Calculated properties

interstitial Cu impurity in a-Si:H with hydrogen concentration of 10 at.%, defect charge +1, E_F at mid-gap, mean over cells (lowest-energy site in each) | r2SCAN (remark: not checked against measurements; a learned potential made the glass; the glass settled further in some cells) | E_sol (ref. bulk Cu): 0.14 eV | E_sol vs. isolated Cu atom: -3.76 eV
rhodium interstitial in amorphous W2N, inserted into the largest voids, then relaxed, average over sites | r2SCAN (remark: not checked against measurements; a learned potential made the glass; the glass settled further at some sites) | E_sol (ref. bulk Rh): -0.21 eV
SiOCN (amorphous, 11 at% H, model formula Si40O40N18C10H14), one triplet O2 molecule, energetically preferred site in one glass model, centered 3.26 Å from the nearest atom of the unperturbed network, closest approach O–H at 2.99 Å | PBE0-D3(BJ) on r2SCAN+rVV10 geometries (remark: not checked against measurements; the glass is a bond-switching model; the search can miss sites where the gas takes an electron or reacts) | energy of solution from the gas phase (negative if energetically favourable): -0.26 eV
added copper atom in amorphous SiO2 with OH/Si = 1/6, defect charge +1, E_F at mid-gap, mean over cells (lowest-energy site in each) | DD-PBE0 on r2SCAN geometries (remark: not checked against measurements; the glass is a bond-switching model) | E_sol vs. isolated Cu atom: -2.52 eV
diniobium nitride in P-31m, #162, Cu substituting for N (CuN), most stable of the symmetry-inequivalent sites | PBEsol on r2SCAN geometries (remark: not checked against measurements) | solution energy of Cu relative to bulk Cu and N2: 6.38 eV
aluminum interstitial in amorphous Ta36Si14N50, inserted into the largest voids, then relaxed, average over sites | r2SCAN (remark: not checked against measurements; a learned potential made the glass; the glass settled further at some sites) | E_sol (ref. bulk Al): -0.61 eV
molybdenum interstitial in amorphous HfAl2O5, defect charge +4, E_F at mid-gap, mean over cells (lowest-energy site in each) | HSE06 on r2SCAN geometries (remark: not checked against measurements; a learned potential made the glass; the glass settled further in some cells) | E_sol vs. isolated Mo atom: -3.33 eV
copper dialuminide in I4/mcm, #140, Ni substituting for Cu (NiCu), Δμ_i ≤ 0 and vacancy E_f ≥ 0 as the only bounds on the rich limits, no limits from other compounds | PBEsol on r2SCAN geometries (remark: not checked against measurements) | Ni impurity formation energy in the Cu-rich limit, referenced to bulk Ni: -0.91 eV | Ni impurity formation energy in the Al-rich limit, referenced to bulk Ni: -1.43 eV
excess In atom dissolved in fluorosilicate glass (SiOF) at 7% F, defect charge +1, E_F at mid-gap, mean over cells (lowest-energy site in each) | HSE06 on r2SCAN geometries (remark: not checked against measurements; the glass is a bond-switching model) | E_sol vs. isolated In atom: -2.16 eV
HfSiO4 in the amorphous state, one H2O molecule, energetically preferred site in one glass model, centered 2.01 Å from the nearest atom of the unperturbed network, closest approach H–O at 1.41 Å | r2SCAN on r2SCAN+rVV10 geometries (remark: not checked against measurements; a learned potential made the glass; bonds of the glass change; for the intact gas, which may also react with the glass) | energy of solution from the gas phase (negative if energetically favourable): -1.13 eV
amorphous SiO2, one H2 molecule, at one cell's lowest site, centred 3.06 Å from the nearest atom of the undisturbed glass, closest contact H to O 2.78 Å | r2SCAN+rVV10 (remark: not checked against measurements; a learned potential made the glass) | energy of solution from the gas phase (negative if energetically favourable): -0.14 eV | ZPE correction to E_sol: 0.05 eV
OSG (SiCOH) with one methyl group per three Si atoms (modeled as Si30C10O55H30), one N2 molecule, energetically preferred site in one glass model, centered 3.42 Å from the nearest atom of the unperturbed network, closest approach N–H at 3.15 Å | rev-vdW-DF2 on r2SCAN+rVV10 geometries (remark: not checked against measurements; the glass is a bond-switching model) | energy of solution from the gas phase (negative if energetically favourable): -0.26 eV